DFT results

## trigonal Ba3PaTi2O9 in P-3m1, no. 164
DFT-HSE06 results
maximum absolute local magnetic moment on Ti (atomic-sphere integration): 0.52 Bohr magnetons

## triclinic KCuHF6 in P1, no. 1
DFT-HSE06 results
maximum absolute local magnetic moment on Cu (atomic-sphere integration): 0.63 Bohr magnetons
maximum absolute local magnetic moment on F (atomic-sphere integration): 0.14 Bohr magnetons

## cubic TiNiIrAl in F-43m, no. 216
DFT-HSE06 results
maximum absolute local magnetic moment on Ni (atomic-sphere integration): 1.07 Bohr magnetons
maximum absolute local magnetic moment on Ti (atomic-sphere integration): 0.12 Bohr magnetons

## monoclinic Ce2TaWN6 in P21/c, no. 14
DFT-HSE06 results
maximum absolute local magnetic moment on Ce (atomic-sphere integration): 0.42 Bohr magnetons